DFT results

Cu2Sb-type MnZnSb by r2SCAN+rVV10 → magnetic moment per atom 1.17 μB/atom
Lu2O3 in Ia-3 by DFT-r2SCAN → enthalpy of formation -3.86 eV/atom; vs experimental value: formation enthalpy = -1878 kJ/mol, or -3.893 eV/atom (C-type)
Sr2OIF in Cmme by r2SCAN+rVV10 → magnetic moment per atom 0.00 μB/atom
tetragonal CuIn$_2$AsTe$_2$ in I$\bar{4}$m2 by DFT-HSE06 → magnetic moment per atom 0.00 μB/atom